compound & space group & case & theory & result \\
\hline
CaY₃Au₂ & No. 26 & - & r²SCAN & average volume per atom 26.9 A^3/atom \\
Mn₆Ni₁₆As₇ & No. 225 & (111) surface & r²SCAN & hydrogen adsorption energy calculated with the r²SCAN functional -0.829 eV; CO adsorption energy (r2SCAN) -1.44 eV; r²SCAN adsorption energy difference ΔE_H − ΔE_CO 0.61 eV \\